DFT results

clean Si(100)-p(2×2) surface with asymmetric dimers, Si atom (in SiH3; bonded to 3 H, and to Si of the surface) of reacted SiH4 (split into SiH3 (on Si) and H (on Si)), surface coverage 0.85 nm⁻² / r2SCAN+rVV10 (remark: other products may be lower) / shortest bond length Si-H 1.48 Å / longest bond length Si-H 1.49 Å / bond length Si-Si (to the surface) 2.34 Å / height above the adsorbate-free surface's top heavy atom 1.9 Å